DFT results

Within r²SCAN+rVV10, the etch step (*Si)2(*SiH)SnH + H(g) → (*Si)2SnH2 + *SiH• (H• breaking the Sn-Si dimer bond, from the Sn side; Sn in place of the reacting Si atom) on Si(100)-(2×1), with one H on each dimer atom (1.18 nm² cell) is found to have a length of the new Sn-H bond in the product of 1.72 Å.